Computed values

r2SCAN gives Rh₇Ge in Fm3̄m a Vzz at the Ge nucleus of 0.00 ×10²¹ V/m².
r2SCAN predicts that Pd₂SrS₄ in P2₁/m has a Vzz at the Sr nucleus of -3.25 ×10²¹ V/m², a η of the EFG at Sr of 0.40, a magnitude of CQ(Sr) of 24.0 MHz and a highest NQR transition frequency for Sr of 3.95 MHz.
r2SCAN predicts that ZnBaF₄ in Pnma has a Vzz at the Ba nucleus of -8.39 ×10²¹ V/m², a η of the EFG at Ba of 0.90, a magnitude of CQ(Ba) of 47.9 MHz, a highest NQR transition frequency for Ba of 27.0 MHz, a Vzz at the Zn nucleus of -4.16 ×10²¹ V/m² and a η of the EFG at Zn of 0.94.
r²SCAN+rVV10 gives LaTlI in R3̄m a Vzz at the Tl nucleus of -2.43 ×10²¹ V/m², a η of the EFG at Tl of 0.00, a Vzz at the La nucleus of 2.26 ×10²¹ V/m², a η of the EFG at La of 0.00, a magnitude of CQ(La) of 11.3 MHz and a highest NQR transition frequency for La of 2.42 MHz.
r2SCAN predicts that La3Cu4Sn4 in Immm has a Vzz at the Cu nucleus of -1.66 ×10²¹ V/m², a η of the EFG at Cu of 0.72, a magnitude of CQ(Cu) of 8.85 MHz and a highest NQR transition frequency for Cu of 4.80 MHz.
r²SCAN+rVV10 predicts that Rb3TlTe4 in Immm has a Vzz at the Tl nucleus of 33.5 ×10²¹ V/m², a η of the EFG at Tl of 0.04, a Vzz at the Te nucleus of 78.7 ×10²¹ V/m² and a η of the EFG at Te of 0.13.
r2SCAN predicts that cryolite-type GaNa₃F₆ has a Vzz at the Ga nucleus of 0.64 ×10²¹ V/m², a η of the EFG at Ga of 0.98, a magnitude of CQ(Ga) of 2.65 MHz and a highest NQR transition frequency for Ga of 1.53 MHz.
r2SCAN gives Al4C2SeS in I-4 a Vzz at the Al nucleus of -6.63 ×10²¹ V/m², a η of the EFG at Al of 0.48, a magnitude of CQ(Al) of 23.5 MHz, a highest NQR transition frequency for Al of 6.77 MHz, a Vzz at the Se nucleus of -4.37 ×10²¹ V/m² and a η of the EFG at Se of 0.00.